We ran DFT-r2SCAN on tetragonal Hf5TaRh4 (P4/mmm, tetragonal) and found that its perceptual lightness L* is 76, its a* is 6, its CIELAB yellow-blue coordinate b* is 12 and its CIELAB chroma C* is 13.
We ran r2SCAN+rVV10 on monoclinic AuSn2Se4 (Cc, monoclinic) and found that its elastic constant C44 is 11.2 GPa, its elastic constant C55 is 25.0 GPa, its elastic constant C66 is 24.9 GPa, its elastic constant C15 is -0.1 GPa, its elastic constant C25 is 0.0 GPa and its elastic constant C35 is -0.1 GPa.
We ran r2SCAN+rVV10 shifted to the HSE06 gap on monoclinic K2Sc2HfSe6 (C2/m, monoclinic) and found that its computed absorption edge offset above Eg is 0.84 eV, its photon energy hν at the 10 per micron onset of direct absorption is 2.91 eV, its direct-transition absorption coefficient α(589 nm) is 0.00 per μm and its ideal PCE at 0.5 μm absorber thickness (direct transitions only) is 4.3 %.
We ran r2SCAN+rVV10 shifted to the HSE06 gap on triclinic C26H32N6NiO8 (P-1, triclinic) and found that its static refractive index n(0) is 1.78, its electronic dielectric constant is 3.17, its n at 589 nm is 1.83, its birefringence Δn at long wavelengths is 0.095, its birefringence (λ = 589 nm) is 0.101 and its reciprocal dispersive power is 24.
When monoclinic Sr2Mg(BO3)2 (C2/m, monoclinic) is calculated with r2SCAN shifted to the HSE06 gap, the refractive index at 589 nm at 12° to the c axis is 1.68, the n (E ∥ b, λ = 589 nm) is 1.74 and the 589 nm refractive index along an indicatrix axis inclined at 17° to a is 1.76.
When triclinic AgMnF6 (P-1, triclinic) is calculated with r2SCAN+U shifted to the HSE06 gap, the computed absorption edge offset above Eg is 0.18 eV, the photon energy hν at the 10 per micron onset of direct absorption is 4.00 eV, the direct-transition absorption coefficient α(589 nm) is 0.00 per μm and the ideal PCE at 0.5 μm absorber thickness (direct transitions only) is 8.7 %.
We ran r2SCAN shifted to the HSE06 gap + spin-orbit coupling on monoclinic Pb2YTaO6 (C2/m, monoclinic) and found that its static refractive index n(0) is 2.38, its electronic dielectric constant is 5.68, its n at 589 nm is 2.50, its birefringence Δn at long wavelengths is 0.040, its birefringence (λ = 589 nm) is 0.058 and its reciprocal dispersive power is 16.
When monoclinic CaYV2O6 (P21, monoclinic) is calculated with r2SCAN+U, the rigidity modulus is 97.4 GPa, the Young's modulus E is 249 GPa, the Poisson ratio (ν) is 0.28, the density is 4.92 g/cm³, the hydrostatic bulk modulus is 187 GPa and the universal anisotropy index (5G_V/GR + KV/KR − 6) is 0.13.
When trigonal WMo2Te4Se2 (P3m1, trigonal) is calculated with r2SCAN+rVV10, the number of electrons in occupied 5d states per W atom is 5.2, the occupied W 5d band center relative to the valence band maximum is -2.43 eV, the number of electrons in occupied 4d states per Mo atom is 5.3, the occupied Mo 4d band center relative to the valence band maximum is -2.79 eV, the number of electrons in occupied 5s states per Te atom is 1.8 and the occupied Te 5s band center relative to the valence band maximum is -11.38 eV.
When CuSO3 (C2/m) is calculated with r2SCAN+rVV10, the K/G is 2.00, the speed of longitudinal sound waves is 3.83 km/s, the S-wave velocity VS is 2.10 km/s, the vm is 2.34 km/s, the Debye temperature θD is 295 K and the minimum lattice contribution to the thermal conductivity is 0.80 W m-1 K-1.
We ran DFT-r2SCAN on orthorhombic NiPt (Pmmm, orthorhombic) and found that its magnitude of ms(Ni) with SOC is 0.92 μ_B, its magnitude of ms(Pt) with SOC is 0.35 μ_B and its net spin moment with SOC is 1.19 μB per formula unit.
When monoclinic Na2AgCrCl6 (P21/c, monoclinic) is calculated with r2SCAN+U, the mean atomic volume is 21.9 Å³ per atom.
We ran DFT-r2SCAN on hexagonal Y3Sc3CuTe2 (P-62m, hexagonal) and found that its net magnetic moment μ is 0.00 μB per atom.
When tetragonal Ca2ZnN2 (I4/mmm, tetragonal) is calculated with DFT-r2SCAN, the number of electrons in occupied 3d states per Zn atom is 9.9, the occupied Zn 3d band center relative to the valence band maximum is -7.14 eV, the number of electrons in occupied 2p states per N atom is 4.8 and the occupied N 2p band center relative to the valence band maximum is -1.84 eV.
When RbHgAsSe3 (P21/m) is calculated with r2SCAN+rVV10, the mean atomic volume is 28.2 Å³ per atom.
We ran DFT-r2SCAN on tetragonal SrCuGa2Al (I-4m2, tetragonal) and found that its Re(ε) at 633 nm is 6.3 and its ε2 at 633 nm is 16.